DFT results

InNO4 (space group P3_121, no. 152)
functional: DFT-PBEsol
remark: doubtful
hole eff. mass (directional harmonic avg.): 6.747 m₀